## Ge-O bond breaking by OH⁻(aq) in GeO2 modeled as a GeCl2(OH)-OGeH3 cluster, 3 additional explicit H₂O, etchant at 1 mol L⁻¹, associative reaction path
ωB97M-V/SMD//B3LYP-D4 results
remark: this method missed its lab check
G(INT3, adduct) − G(separated reactants) at 25 °C: -34.6 kJ/mol
TS4 Gibbs energy ΔG referenced to the separate reactants at 25 °C (Ge–O bond rupture): -27.4 kJ/mol
Gibbs free energy change from the separated reactants to the product complex at 25 °C: -64.8 kJ/mol

## In-As bond breaking by HF2⁻(aq) in InAs modeled as an In(OH)2(H2O)-AsH2 cluster, extra explicit waters: 3, etchant: 1 M, path: new group binds to the metal first
r²SCAN-D4/SMD//B3LYP-D4 results
remark: this method missed its lab check; includes the metal's uptake of water; the metal may hold too few waters
third-intermediate free energy relative to infinitely separated reactants (non-water ligand added to the metal, bond still intact, T = 25 °C): 6.9 kJ/mol
TS4 Gibbs energy ΔG referenced to the separate reactants at 25 °C (In–As bond rupture): 22.0 kJ/mol
Gibbs free energy change from the separated reactants to the product complex at 25 °C: 8.8 kJ/mol

## Si–N bond cleavage in Si(NH2)3-N(CH3)SiH3 (a cluster model of SiCN) by H3PO4 in aqueous solution, 3 additional explicit H₂O, etchant at 1 mol L⁻¹, associative reaction path
r²SCAN-D4/SMD//B3LYP-D4 results
remark: this method missed its lab check
G(INT3, adduct) − G(separated reactants) at 25 °C: -61.3 kJ/mol
TS4 Gibbs energy ΔG referenced to the separate reactants at 25 °C (Si–N bond rupture): -41.8 kJ/mol
Gibbs free energy change from the separated reactants to the product complex at 25 °C: -67.5 kJ/mol

## Si etch reaction in which HF2⁻(aq) accompanied by NH4⁺(aq) cleaves the Si-Si bond of the model cluster Si(OH)3-SiH3, 3 additional explicit water molecules, 1 M preassociated etchant, associative pathway
ωB97M-V/SMD//B3LYP-D4 results
remark: this method missed its lab check
G(Int3) − G(separated reactants) at 25 °C (Int3: bond cleaved, new group on the centre): 46.4 kJ/mol
relative Gibbs energy of TS4 (2 H transfers, 25 °C, separated reactants taken as zero): 63.7 kJ/mol
Gibbs free energy change from the separated reactants to the product complex at 25 °C: -110.2 kJ/mol

## aqueous-phase Sn–O bond scission via O-attack of NH2OH on the SnO2 model cluster Sn(OH)3-OSn(OH)3, extra explicit waters: 3, etchant: 1 M, path: new group binds to the metal first
LC-ωPBE-D3(BJ)/SMD//B3LYP-D4 results
remark: this method missed its lab check; includes the metal's uptake of water; the metal may hold too few waters; forms with a further bridge, which can be much lower, were left out
third-intermediate free energy relative to infinitely separated reactants (non-water ligand added to the metal, bond still intact, T = 25 °C): -48.5 kJ/mol
Gibbs free energy change from the separated reactants to the product complex at 25 °C: -48.9 kJ/mol

## the aqueous cleavage of the Si-O bond of SiF3-OB(OH)3⁻ (a cluster model of borosilicate glass) by HF2⁻, 3 further explicit waters, etchant at 1 mol/L, associative path
LC-ωPBE-D3(BJ)/SMD//B3LYP-D4 results
remark: this method missed its lab check; continuum solvation is poor at so high a charge
G(INT3, adduct) − G(separated reactants) at 25 °C: -5.5 kJ/mol
TS4 Gibbs energy ΔG referenced to the separate reactants at 25 °C (Si–O bond rupture): 21.3 kJ/mol
Gibbs free energy change from the separated reactants to the product complex at 25 °C: -24.1 kJ/mol

## aqueous cleavage of the Si-O bond of SiF3-OAs(OH)2 (a cluster model of arsenic-doped oxide) by F⁻, 3 additional explicit H₂O, etchant at 1 mol L⁻¹, associative reaction path
ωB97M-V/SMD//B3LYP-D4 results
remark: this method missed its lab check
G(INT3, adduct) − G(separated reactants) at 25 °C: -10.7 kJ/mol
TS4 Gibbs energy ΔG referenced to the separate reactants at 25 °C (Si–O bond rupture): -7.5 kJ/mol
Gibbs free energy change from the separated reactants to the product complex at 25 °C: -27.6 kJ/mol

## the aqueous cleavage of the Ge-O bond of GeCl3-OGeH3 (a cluster model of GeO2) by H2O2 (keeping its O-O bond), 3 further explicit waters, etchant at 1 mol/L, associative path
PBE0-D3(BJ)/SMD//B3LYP-D4 results
remark: this method missed its lab check
G(INT3, adduct) − G(separated reactants) at 25 °C: 37.9 kJ/mol
relative Gibbs energy of TS4 (Ge-O bond forming, 25 °C, separated reactants = 0): 51.8 kJ/mol
G_rel of the 4th intermediate (adduct, 25 °C, separated reactants as reference): 44.5 kJ/mol
ΔG of the fifth intermediate (adduct) vs. separated reactants at 25 °C: 59.3 kJ/mol
free energy of the sixth intermediate, an adduct, with respect to the isolated reactants at 25 °C: 39.7 kJ/mol
Gibbs energy of the seventh transition state relative to the separated reactants (Ge-O breaks, 25 °C): 58.4 kJ/mol

## the aqueous cleavage of the Ta-O bond of TaO(OH)2-OTaO(OH)2 (a cluster model of Ta2O5) by HF2⁻ with NH4⁺, 3 further explicit waters, etchant at 1 mol/L, its parts already together, a path on which the metal first binds the new group
LC-ωPBE-D3(BJ)/SMD//B3LYP-D4 results
remark: this method missed its lab check; includes the metal's uptake of water; the metal may hold too few waters; forms with a further bridge, which can be much lower, were left out
third-intermediate free energy relative to infinitely separated reactants (non-water ligand added to the metal, bond still intact, T = 25 °C): -129.1 kJ/mol
Gibbs free energy change from the separated reactants to the product complex at 25 °C: -88.5 kJ/mol

## the aqueous cleavage of the Si-N bond of Si(NH2)(OH)2-NH2 (a cluster model of silicon nitride) by water (helped by H3PO4), 3 further explicit waters, etchant at 1 mol/L, associative path
LC-ωPBE-D3(BJ)/SMD//B3LYP-D4 results
remark: this method missed its lab check
G(INT3, adduct) − G(separated reactants) at 25 °C: -66.1 kJ/mol
TS4 Gibbs energy ΔG referenced to the separate reactants at 25 °C (Si–N bond rupture): -30.3 kJ/mol
Gibbs free energy change from the separated reactants to the product complex at 25 °C: -70.2 kJ/mol

## splitting of the silicon–oxygen bond in SiF3-OB(OH)3⁻, a molecular model of borosilicate glass, on reaction with HF in water, 3 additional explicit H₂O, etchant at 1 mol L⁻¹, associative reaction path
ωB97M-V/C-PCM//B3LYP-D4 results
remark: this method missed its lab check
G(INT3, adduct) − G(separated reactants) at 25 °C: -28.2 kJ/mol
G_rel of the 4th intermediate (adduct, 25 °C, separated reactants as reference): -20.8 kJ/mol
G_rel of the 5th TS (Si-O bond scission, T = 25 °C, referenced to separated reactants): -2.0 kJ/mol
Gibbs free energy change from the separated reactants to the product complex at 25 °C: -17.1 kJ/mol

## aqueous cleavage of the Si-N bond of SiF2-NH in the ring SiF2NH(SiH2NH)2 (a cluster model of silicon nitride) by water, associative reaction in pure water with 3 more waters included explicitly
ωB97M-V/C-PCM//B3LYP-D4 results
remark: this method missed its lab check
G(INT3, adduct) − G(separated reactants) at 25 °C: 7.4 kJ/mol
TS4 Gibbs energy ΔG referenced to the separate reactants at 25 °C (Si–N bond rupture): 9.0 kJ/mol
Gibbs free energy change from the separated reactants to the product complex at 25 °C: -38.8 kJ/mol

## Hf-O bond breaking by HF2⁻(aq) in HfO2 modeled as a Hf(OH)3-OHf(OH)3 cluster, no further explicit waters, etchant at 1 mol/L, a path on which the metal first binds the new group
ωB97M-V/C-PCM//B3LYP-D4 results
remark: this method missed its lab check; a structure keeps a stray imaginary mode; includes the metal's uptake of water; the metal may hold too few waters; with so few waters the separated reactants lie too high, so the etchant seems too reactive; forms with a further bridge, which can be much lower, were left out
third-intermediate free energy relative to infinitely separated reactants (non-water ligand added to the metal, bond still intact, T = 25 °C): -150.6 kJ/mol

## Si–O bond cleavage in Si(OSiH3)2(OH)-OSiH3 (a cluster model of SiO2) by NH3 in aqueous solution, 3 additional explicit H₂O, etchant at 1 mol L⁻¹, associative reaction path
ωB97M-V/SMD//B3LYP-D4 results
remark: this method missed its lab check
G(INT3, adduct) − G(separated reactants) at 25 °C: 93.4 kJ/mol
G_rel of the 4th intermediate (adduct, 25 °C, separated reactants as reference): 94.1 kJ/mol
TS4 Gibbs energy ΔG referenced to the separate reactants at 25 °C (Si–O bond rupture): 94.5 kJ/mol
Gibbs free energy change from the separated reactants to the product complex at 25 °C: 54.0 kJ/mol

## Si-N bond breaking by H2O (H3PO4-assisted, aqueous, Si3N4 cluster model Si(NH2)F2-NHSiH3), 3 additional explicit H₂O, etchant at 1 mol L⁻¹, associative reaction path
LC-ωPBE-D3(BJ)/SMD//B3LYP-D4 results
remark: this method missed its lab check
G(INT3, adduct) − G(separated reactants) at 25 °C: -59.5 kJ/mol
G_rel of the 4th intermediate (adduct, 25 °C, separated reactants as reference): -65.4 kJ/mol
G_rel of the 5th TS (Si-O bond scission, T = 25 °C, referenced to separated reactants): 0.7 kJ/mol
ΔG of the fifth intermediate (adduct) vs. separated reactants at 25 °C: -34.2 kJ/mol
Gibbs energy of the sixth transition state relative to the separated reactants (Si-O forms, 25 °C): -1.6 kJ/mol
free energy of the sixth intermediate, an adduct, with respect to the isolated reactants at 25 °C: -55.7 kJ/mol

## Si–N bond scission by aqueous HF/H3PO4 in the SiN_x model cluster Si(OH)3-N(SiH3)2, 3 additional explicit water molecules, 1 M preassociated etchant, associative pathway
PBE0-D3(BJ)/SMD//B3LYP-D4 results
remark: this method missed its lab check
G(INT3, adduct) − G(separated reactants) at 25 °C: 35.4 kJ/mol
ΔG(TS4) vs. separated reactants (H transfer, 25 °C): 41.7 kJ/mol
G_rel of the 4th intermediate (adduct, 25 °C, separated reactants as reference): 9.0 kJ/mol
G_rel of the 5th TS (Si-N bond scission, T = 25 °C, referenced to separated reactants): 11.6 kJ/mol
Gibbs free energy change from the separated reactants to the product complex at 25 °C: -34.7 kJ/mol

## the aqueous cleavage of the Si-N bond of Si(NH2)2-NH in the ring Si(NH2)2NH(SiH2NH)2 (a cluster model of silicon nitride) by acid hydrolysis with H3O⁺, 3 further explicit waters, etchant at 1 mol/L, associative path
PBE0-D3(BJ)/SMD//B3LYP-D4 results
remark: this method missed its lab check
G(INT3, adduct) − G(separated reactants) at 25 °C: -59.1 kJ/mol
G_rel of the 4th intermediate (adduct, 25 °C, separated reactants as reference): 0.6 kJ/mol
ΔG of the fifth intermediate (adduct) vs. separated reactants at 25 °C: -16.0 kJ/mol
TS6 Gibbs energy vs. free reactants (Si-N bond rupture, 25 °C): -9.7 kJ/mol
Gibbs free energy change from the separated reactants to the product complex at 25 °C: -108.6 kJ/mol

## the aqueous cleavage of the Zr-O bond of Zr(OH)3-OZr(OH)3 (a cluster model of ZrO2) by H2PO4⁻, 3 further explicit waters, etchant at 1 mol/L, a path on which the metal first binds the new group
r²SCAN-D4/SMD//B3LYP-D4 results
remark: this method missed its lab check; includes the metal's uptake of water; the metal may hold too few waters; forms with a further bridge, which can be much lower, were left out
third-intermediate free energy relative to infinitely separated reactants (non-water ligand added to the metal, bond still intact, T = 25 °C): -120.2 kJ/mol
TS4 Gibbs energy ΔG referenced to the separate reactants at 25 °C (Zr–O bond rupture): -76.6 kJ/mol
Gibbs free energy change from the separated reactants to the product complex at 25 °C: -81.0 kJ/mol

## reaction of the silicon oxynitride model cluster Si(OSiH3)(NH2)2-NHSiH3 with H3PO4 in water to break the Si–N bond, 3 additional explicit H₂O, etchant at 1 mol L⁻¹, associative reaction path
PBE0-D3(BJ)/SMD//B3LYP-D4 results
remark: this method missed its lab check
G(INT3, adduct) − G(separated reactants) at 25 °C: -44.0 kJ/mol
ΔG(TS4) vs. separated reactants (H transfer, 25 °C): -20.6 kJ/mol
G_rel of the 4th intermediate (adduct, 25 °C, separated reactants as reference): -58.9 kJ/mol
G_rel of the 5th TS (Si-N bond scission, T = 25 °C, referenced to separated reactants): -25.9 kJ/mol
Gibbs free energy change from the separated reactants to the product complex at 25 °C: -42.7 kJ/mol

## aqueous cleavage of the Si-N bond of Si(OH)3-NHSiH3 (a cluster model of silicon nitride) by HO2⁻ (keeping its O-O bond), 3 additional explicit H₂O, etchant at 1 mol L⁻¹, associative reaction path
r²SCAN-D4/SMD//B3LYP-D4 results
remark: this method missed its lab check
G(INT3, adduct) − G(separated reactants) at 25 °C: 12.8 kJ/mol
Gibbs free energy change from the separated reactants to the product complex at 25 °C: -32.8 kJ/mol

## aqueous cleavage of the Ge-N bond of Ge(OH)3-NHGeH3 (a cluster model of germanium oxynitride) by OH⁻, 3 additional explicit H₂O, etchant at 1 mol L⁻¹, associative reaction path
PBE0-D3(BJ)/SMD//B3LYP-D4 results
remark: this method missed its lab check
G(INT3, adduct) − G(separated reactants) at 25 °C: 10.8 kJ/mol
TS4 Gibbs energy ΔG referenced to the separate reactants at 25 °C (Ge–N bond rupture): 16.0 kJ/mol
Gibbs free energy change from the separated reactants to the product complex at 25 °C: -17.8 kJ/mol

## Ti–O bond-breaking reaction of the TiO2 model cluster Ti(OH)3-OTi(OH)3 with HO2⁻ (O–O bond retained) in water, extra explicit waters: 3, etchant: 1 M, path: new group binds to the metal first
PBE0-D3(BJ)/SMD//B3LYP-D4 results
remark: this method missed its lab check; includes the metal's uptake of water; the metal may hold too few waters; forms with a further bridge, which can be much lower, were left out
third-intermediate free energy relative to infinitely separated reactants (non-water ligand added to the metal, bond still intact, T = 25 °C): -78.0 kJ/mol
ΔG(TS4) vs. separated reactants (H transfer, 25 °C): -33.9 kJ/mol
Gibbs energy of the fourth intermediate relative to the separated reactants (with the bond whole and a new group other than water on the metal, 25 °C): -51.8 kJ/mol
G_rel of the 5th TS (Ti-O bond scission, T = 25 °C, referenced to separated reactants): -25.7 kJ/mol
Gibbs free energy change from the separated reactants to the product complex at 25 °C: -49.5 kJ/mol

## aqueous cleavage of the Si-H bond of Si(NH2)3-H (a cluster model of hydrogen-rich nitride or polysilazane) by water, associative reaction in pure water with 3 more waters included explicitly
LC-ωPBE-D3(BJ)/SMD//B3LYP-D4 results
remark: this method missed its lab check
G(Int3) − G(separated reactants) at 25 °C (Int3: bond cleaved, new group on the centre): -9.0 kJ/mol
ΔG(TS4) vs. separated reactants (H transfer, 25 °C): -3.2 kJ/mol
Gibbs free energy change from the separated reactants to the product complex at 25 °C: -105.5 kJ/mol

## aqueous-phase attack of the H2F3⁻ ion that cleaves the Si–N bond of SiF3-N(SiH3)2 (a cluster representing silicon nitride), 3 additional explicit H₂O, etchant at 1 mol L⁻¹, associative reaction path
ωB97M-V/SMD//B3LYP-D4 results
remark: this method missed its lab check
G(INT3, adduct) − G(separated reactants) at 25 °C: -69.7 kJ/mol
Gibbs free energy change from the separated reactants to the product complex at 25 °C: -76.4 kJ/mol

## H3O⁺-assisted Si–O bond scission by HF in the titanium silicate cluster Si(OH)3-OTi(OH)3 in water, 3 additional explicit water molecules, 1 M preassociated etchant, associative pathway
PBE0-D3(BJ)/SMD//B3LYP-D4 results
remark: this method missed its lab check; includes the metal's uptake of water; the metal may hold too few waters; forms with a further bridge, which can be much lower, were left out
G(INT3, adduct) − G(separated reactants) at 25 °C: 32.4 kJ/mol
ΔG(separated reactants → TS4) at 25 °C (H transfer with Si–O bond breaking): 42.3 kJ/mol
Gibbs free energy change from the separated reactants to the product complex at 25 °C: -0.9 kJ/mol

## Ge-Si bond oxidation in an aqueous medium with HO2⁻ as the oxidant (SiGe represented by a Ge(OH)3-SiH3 cluster), stepwise oxidation mechanism, 3 additional explicit waters, etchant concentration 1 mol/L
r²SCAN-D4/SMD//B3LYP-D4 results
remark: this method missed its lab check
Gibbs energy of the third intermediate relative to the separated reactants (with the bond broken and nothing in its place, 25 °C): -36.4 kJ/mol
ΔG(separated reactants → TS4) at 25 °C (H transfer with Si–O bond breaking): -32.3 kJ/mol
Gibbs energy of the fourth intermediate relative to the separated reactants (with the bond broken and nothing in its place, 25 °C): -69.3 kJ/mol
Gibbs energy of the fifth transition state relative to the separated reactants (Ge-O forms, O-O breaks and 2 H transfers, 25 °C): -28.1 kJ/mol
Gibbs free energy change from the separated reactants to the product complex at 25 °C: -447.5 kJ/mol

## aqueous cleavage of the Si-O bond of SiF3-OSi(CH3)3 (a cluster model of a silylated oxide or low-k film) by acid hydrolysis with H3O⁺, 3 additional explicit H₂O, etchant at 1 mol L⁻¹, associative reaction path
ωB97M-V/C-PCM//B3LYP-D4 results
remark: this method missed its lab check; a structure keeps a stray imaginary mode
G(INT3, adduct) − G(separated reactants) at 25 °C: 66.0 kJ/mol

## cleavage of the Si–N bond of the silicon nitride cluster model Si(NH2)2F-NH2 by H3PO4 in aqueous solution, 3 additional explicit H₂O, etchant at 1 mol L⁻¹, associative reaction path
PBE0-D3(BJ)/SMD//B3LYP-D4 results
remark: this method missed its lab check
G(INT3, adduct) − G(separated reactants) at 25 °C: -54.5 kJ/mol
G_rel of the 4th intermediate (adduct, 25 °C, separated reactants as reference): -80.9 kJ/mol
ΔG(TS5) vs. separated reactants (3 H transfers, 25 °C): -78.9 kJ/mol
ΔG of the fifth intermediate (adduct) vs. separated reactants at 25 °C: -123.0 kJ/mol
TS6 Gibbs energy vs. free reactants (Si-N bond rupture, 25 °C): -77.2 kJ/mol
Gibbs free energy change from the separated reactants to the product complex at 25 °C: -119.5 kJ/mol

## aqueous-phase reaction of HF, aided by H3O⁺, with the silicon nitride model compound Si(NH2)F2-N(SiH3)2 to break the Si–N bond, 3 additional explicit water molecules, 1 M preassociated etchant, associative pathway
ωB97M-V/SMD//B3LYP-D4 results
remark: this method missed its lab check
G(INT3, adduct) − G(separated reactants) at 25 °C: -87.2 kJ/mol
ΔG(TS4) vs. separated reactants (H transfer, 25 °C): -68.2 kJ/mol
G_rel of the 4th intermediate (adduct, 25 °C, separated reactants as reference): -77.8 kJ/mol
G_rel of the 5th TS (Si-N bond scission, T = 25 °C, referenced to separated reactants): -53.3 kJ/mol
Gibbs free energy change from the separated reactants to the product complex at 25 °C: -78.8 kJ/mol

## aqueous-phase water attack that breaks the Si-O bond of the Si oxynitride model cluster SiF3-OSi(NH2)3, associative reaction in pure water with 3 more waters included explicitly
r²SCAN-D4/SMD//B3LYP-D4 results
remark: this method missed its lab check
G(INT3, adduct) − G(separated reactants) at 25 °C: 13.7 kJ/mol
TS4 Gibbs energy ΔG referenced to the separate reactants at 25 °C (Si–O bond rupture): 16.6 kJ/mol
Gibbs free energy change from the separated reactants to the product complex at 25 °C: -33.6 kJ/mol

## H3PO4-mediated Si–N bond scission by water at the Si(NH2)2-NH unit of the Si(NH2)2NH(SiH2NH) ring (silicon nitride cluster model, aqueous phase), 3 additional explicit H₂O, etchant at 1 mol L⁻¹, associative reaction path
PBE0-D3(BJ)/SMD//B3LYP-D4 results
remark: this method missed its lab check
G(INT3, adduct) − G(separated reactants) at 25 °C: -73.4 kJ/mol
Gibbs energy of the fourth transition state relative to the separated reactants (Si-O forms and H transfer, 25 °C): -33.4 kJ/mol
G_rel of the 4th intermediate (adduct, 25 °C, separated reactants as reference): -109.1 kJ/mol
G_rel of the 5th TS (Si-O bond scission, T = 25 °C, referenced to separated reactants): -25.0 kJ/mol
ΔG of the fifth intermediate (adduct) vs. separated reactants at 25 °C: -84.1 kJ/mol
TS6 Gibbs energy vs. free reactants (Si-N bond rupture, 25 °C): -73.3 kJ/mol

## H2PO4⁻-promoted hydrolytic scission of the Si–N bond of the Si3N4 model cluster Si(NHSiH3)2(NH2)-NH2 in water, 3 additional explicit H₂O, etchant at 1 mol L⁻¹, associative reaction path
ωB97M-V/SMD//B3LYP-D4 results
remark: this method missed its lab check
G(INT3, adduct) − G(separated reactants) at 25 °C: 2.9 kJ/mol
G_rel of the 4th intermediate (adduct, 25 °C, separated reactants as reference): -19.8 kJ/mol
G_rel of the 5th TS (Si-O bond scission, T = 25 °C, referenced to separated reactants): 26.5 kJ/mol
ΔG of the fifth intermediate (adduct) vs. separated reactants at 25 °C: -11.7 kJ/mol
TS6 Gibbs energy vs. free reactants (Si-N bond rupture, 25 °C): 4.8 kJ/mol
Gibbs free energy change from the separated reactants to the product complex at 25 °C: -54.0 kJ/mol